DFT results

crystal	case	theory	remark	log10 of the defect's diffusivity in cm²/s (charge +2, at 100 °C)	log10 of the defect's diffusivity in cm²/s (charge +2, at 200 °C)	log10 of the defect's diffusivity in cm²/s (charge +2, at 300 °C)	log10 of the defect's diffusivity in cm²/s (charge +2, at 400 °C)
O-vacancy defect in low-density a-InGaZnO$_4$ (5.53 g cm⁻³)	sample #3, 168 atoms	HSE06 + transition-state theory with r2SCAN prefactors	a learned potential made the glass; not checked against measurements; corrected for the glass's own relaxation	-17.7	-14.3	-12.1	-10.6